Ce2 Rb3 Sc1 Te6 in C2/m, no. 12 by r²SCAN+rVV10 → total magnetic moment per atom 0.00 Bohr magnetons per atom
Au1 Cs2 I4 in P4/mmm, no. 123 by r²SCAN+rVV10 → total magnetic moment per atom 0.00 Bohr magnetons per atom
La8 Sb3 Sn3 in C2, no. 5 by r²SCAN+rVV10 → total magnetic moment per atom 0.13 Bohr magnetons per atom
Fe2 Pd1 Rh1 in P4/mmm, no. 123 by r2SCAN meta-GGA → total magnetic moment per atom 1.98 Bohr magnetons per atom
Se3 Ti2 in R-3, no. 148 by r2SCAN meta-GGA → total magnetic moment per atom 0.16 Bohr magnetons per atom
LaYAlGe in Amm2 by r2SCAN meta-GGA → total magnetic moment per atom 0.15 Bohr magnetons per atom
Cl8 Mn1 Pb1 Sr2 in P2/m, no. 10 by r²SCAN+U+rVV10 → total magnetic moment per atom 0.00 Bohr magnetons per atom
Br1 Mn1 Th1 in P-3m1, no. 164 by r²SCAN+rVV10 → total magnetic moment per atom 0.00 Bohr magnetons per atom